Calculated properties

compound, symmetry, system, theory, result
HfV3S4O4, Cmmm, on the lattice of HfW3S4O4, PBE, avg. NN distance rNN 2.140 Å; first-shell ⟨d⟩ at the V site 2.033 Å
TiSeTe, -, "free-standing 2D crystal, cell parameters taken from MoSeTe", PBE, avg. NN distance rNN 2.614 Å; thickness between the outermost atoms 3.535 Å; mean bond length between the Ti site and its 6 nearest neighbours 2.662 Å
Sc2CaGe2, #99, cell parameters taken from CaSc2Si2, PBEsol, avg. NN distance rNN 2.672 Å; first-shell ⟨d⟩ at the Ge site 2.697 Å
ScPbAsBr2, P-6m2, on the lattice of ScPbPBr2, r2SCAN+rVV10, avg. NN distance rNN 2.827 Å; mean bond length between the As site and its 3 nearest neighbours 2.457 Å